| Crystal | Space group | Method | Remark | Average ε∞ | Mean long-wavelength refractive index |
|---|---|---|---|---|---|
| CsRb2Au3As2 | R-3m | PBEsol | doubtful | 8.420 | 2.902 |
| ScSeCl | Pmmn | EV93 | - | 5.627 | 2.372 |